Task: estimate the optB86b-vdW result for a parallel bilayer of InSe midway between AbbA BccB and AbbA CaaC stacking (under a vertical pressure of 1 GPa, sites lettered from the bottom, anions in capitals) (remark: not checked against measurements; sensitive to the choice of valence shells).
Answer: energy (enthalpy) relative to AbbA BccB stacking 32.01 meV per unit cell and interlayer spacing between the facing atomic planes 2.974 Å